HSE06 ΔSCF predicts that a Si atom (bonded to 3 Si at 2.35 to 2.49 Å; 2.0 Å from the defect's centre; 7.8 Å into the Si from the interface) at a Si vacancy (charge 0; 8.8 Å into the Si from the interface) in a stack of atomistic model 3 of SiO2 on the (001) surface of silicon (remark: atoms' shifts narrowly missed their lab check; one small model of the interface; the frozen core made Si's shifts 12% too large in test molecules; not converged with the cell's size) has a core-level Si 2p binding-energy shift (relative to the mean line inside the Si without the defect) of 0.05 eV.